DFT results

- (010)-oriented Rh6NiAl5 surface in Cmmm, thickness t = 18.8 Å: DFT (r2SCAN) net spin moment 0.2 μB/atom
- Zr2GaN in R3m: SevenNet-l3i5 (machine-learned potential) lowest Γ-point phonon frequency excluding acoustic modes (imaginary reported as negative) 101.0 cm-1
- YWN3 in Ama2: hybrid DFT (HSE06) lattice parameter a 3.737 Å, b 14.52 Å, lattice parameter c 5.422 Å, ρ_calc 7.105 g/cm^3, mean nearest-neighbour distance 1.940 Å, smallest interatomic separation 1.785 Å
- kononovite (NaMgSO4F), neutral S-site vacancy, 32-atom host supercell: DFT (LDA) total spin magnetic moment of the cell 6 Bohr magnetons, maximum local spin moment 1.480 Bohr magnetons
- In3N2P in P3m1, Si dopant on an In site (site 3 of 6), 1 out of 18: DFT (r2SCAN) lattice parameter a 3.727 Å, lattice parameter c 18.26 Å, average nearest-neighbor distance at the doped site 1.751 Å, change in average atomic volume -1.419 %
- (11-20)-oriented Be2Zn3Se5 surface in R3m, thickness t = 5.8 Å: vdW-DF2 E_vac − E_CBM 4.0 eV
- ZrSnS2Se2, Al dopant on a Sn site in a sheet, -0.5% in-plane biaxial strain, 16.7% Al doping: DFT (LDA) (remark: doubtful) WF 6.3 eV
- L12 AuCu3, Zn dopant on an Au site, 1 out of 8: DFT-PBEsol density of states within about 0.4 eV of the Fermi energy 0.308 states/eV per atom